First-principles data

crystal, symmetry, case, theory, remark, result
TiN(111) with a mixed O/OH termination (O:OH = 2:1) filling all sites of the next N layer, -, "F atom (bonded to Ti of the surface; one of 2 alike) of reacted SF6 (split into F4S (with no bond to the surface) and 2 × F (on Ti)), adsorbed at an areal density of 1.08/nm²", PBEsol ΔSCF on r2SCAN+rVV10 geometries, "its lab check passed, but had no case like this; an idealized termination; other products may be lower", binding energy Eb of the fluorine 1s level with respect to the Fermi energy after calibration to one experimental line 684.68 eV
O impurity at the Mo(110)/bcc-Ta(110) coincidence-site-lattice interface, -, "area per solute 0.63 nm², surface cell ratio 9:8, relative rotation 19.5°, residual Ta strain 1.1% / 1.1%", DFT (r2SCAN), "not checked against measurements; an idealized interface, with no sites tried inside the Ta; an atom of the conductor has entered the other material", free-surface segregation energy from an interstitial site in bulk Mo (negative if bound) (solute on the Ta fracture surface) -5.17 eV
N vacancy near the interface of Si3N4 on the polar faces of GaN, -, "6.0 Å inside GaN from its N-polar (000-1) interface with Si3N4 (interface 2), bonded to 4 Ga", hybrid DFT (HSE06), one site in one model; a metastable level; this method missed its lab check, "(+3/+2) charge transition level above the VBM of GaN 0.40 eV; (+3/+2) charge transition level below the CBM of GaN 2.81 eV; trap energy ET − EV for the +3/+2 transition, with respect to the a-Si3N4 valence band 0.16 eV; E_CBM(a-Si3N4) − ε(+3/+2) 4.29 eV; (+2/+1) charge transition level above the VBM of GaN 0.35 eV; (+2/+1) charge transition level below the CBM of GaN 2.86 eV"
"Ca,Mo-codoped polar orthorhombic HfO2 (Pca2₁) with 6.25% Ca and 6.25% Mo on the cation sites", -, "zero stress, single Hf28Ca2Mo2O64 SQS, lowest-energy unconstrained switching path found, 32 f.u. reversed", HSE06 on r2SCAN+rVV10 geometries, not checked against measurements; the saddle is unconfirmed, ferroelectric switching barrier 14.4 meV per formula unit
"Ga0.75Sc0.25N (wurtzite), Al content 16.7% of cation sites", -, "zero stress, one Ga28Sc12Al8N48 special quasirandom structure (SQS)", DFT (LDA), the same calculation in r2SCAN+rVV10 missed its lab check, "basal-plane high-frequency permittivity ε∞,11, 3 ∥ c 5.83; ε∞,∥ 6.02"
the gas-phase reaction AsMe2(vinyl) → AsMe2 + vinyl, -, -, a collision-limit estimate on ωB97M-V//PBE0-D3(BJ), not checked against measurements, log10 of the upper limit to the high-pressure-limit rate constant (s⁻¹) at 200 °C -14.5; log10 of the upper limit to the high-pressure-limit rate constant (s⁻¹) at 300 °C -8.6; log10 of the upper limit to the high-pressure-limit rate constant (s⁻¹) at 400 °C -4.5
tetragonal Ti2CN, "I4_1/amd, tetragonal", H bound to the N vacancy, PBEsol on rescaled r2SCAN geometries, not checked against measurements, log10 of the vacancy concentration per host atom required to trap 50% of the H at 100 °C -30.4; log10 of the vacancy concentration per host atom required to trap 50% of the H at 400 °C -16.9; log10 of the vacancy concentration per host atom required to trap 50% of the H at 800 °C -10.7
α-AlF3(01-12) with one extra AlF3 formula unit, -, "ligand transfer F* + Sn(acac)2 → acac* + SnF(acac), which hands acac to the added Al atom (originally bonded to 5 F), simulation cell with a 1.92 nm² cross-section parallel to the surface", ωB97M-V//r2SCAN+rVV10, not checked against measurements, "adsorption energy E_ads prior to reaction, with negative values for exothermic adsorption -0.68 eV; reaction energy to the adsorbed products, referenced to the separated reactants, excluding desorption -2.15 eV; overall reaction energy for the lowest-energy surface structure found, separated reactants to separated products -1.08 eV"
cubic PdAl, "P2_13, cubic", "(110) surface plane, outer planes as cut: Pd/Pd/AlPd/Al at depths of 0.0/0.3/1.0/1.7 Å", rev-vdW-DF2, not checked against measurements, WF 4.73 eV
Si2CN4, Aea2, interstitial Cl, DD-RSH-CAM, a lower state may be missing; this method missed its lab check, max. stable charge state q 1 e; minimum stable charge q_min -1 e
zinc-blende AlAs, "F-43m, cubic", "substitutional cadmium on the aluminum site (Cd(Al)), each chemical potential set to the energy per atom of the pure element", rev-vdW-DF2 with HSE06 band edges, not checked against measurements, defect formation enthalpy with the Fermi energy at midgap 1.41 eV; most stable charge state with the Fermi level at midgap -1 e
OH adsorbed on β-Si3N4(0001) with 6.0 OH and 6.0 NH per nm², -, "coverage 0.67 per nm², reacted: OH2 (with H from the surface, unbound)", RPBE-D3//r2SCAN+rVV10, "not checked against measurements; the surface is metastable, as it has a lower form; other products may be lower", reactive adsorption energy from the gas (negative if exothermic) -1.33 eV
orthorhombic ZrSi2, "Cmcm, orthorhombic", Si excess of 0.2 at.%, PBEsol + transition-state theory with r2SCAN vibrations, the same calculation in r2SCAN missed its lab check on diffusion in compounds; a lower path may exist, "diffusion activation energy Q of Si along [100] for net transport, not tracer diffusion, at 300 °C 3.06 eV; log₁₀ of the a-axis Si diffusivity for net mass transport (not the tracer diffusivity) in cm²/s at 100 °C -40.8; log₁₀ of the a-axis Si diffusivity for net mass transport (not the tracer diffusivity) in cm²/s at 300 °C -26.4; log₁₀ of the a-axis Si diffusivity for net mass transport (not the tracer diffusivity) in cm²/s at 400 °C -22.4"
gaseous AlMe2(vinyl), -, name: dimethyl(vinyl)aluminium, binary-encounter-Bethe (BEB) theory on Hartree-Fock orbitals with an ωB97M-V threshold, not checked against measurements, total ionisation cross section σ_ion for 70 eV electrons 14.0 Å²; total ionisation cross section σ_ion for 100 eV electrons 13.4 Å²; total ionisation cross section σ_ion for 200 eV electrons 10.3 Å²; total ionisation cross section σ_ion for 500 eV electrons 5.91 Å²; total ionisation cross section σ_ion for 1000 eV electrons 3.55 Å²
2H-MoS2, P63/mmc, Y on Mo's site, DD-RSH-CAM, -, "closest yttrium–sulfur distance, charge state 0 2.57 angstrom; magnitude of the Y displacement from its lattice site for defect charge 0 0.03 angstrom"
interstitial H in amorphous In-Ga-Zn oxide (In:Ga:Zn = 1:3:6), -, "charge -1, with H bonded to Zn at 1.69 Å, Zn at 1.70 Å, and 2.54 Å from the nearest O", DFT (r2SCAN), a learned potential made the glass; this method's wavenumbers just missed their lab check, frequency of the highest harmonic H mode 1494 cm^-1; q_Bader(H) -0.45 e